Calculated properties

With r2SCAN+SOC, we obtain for AuPdSc2 [P4/mmm] an electronic density of states near the Fermi level (within about 0.4 eV) of 0.672 states/eV per atom.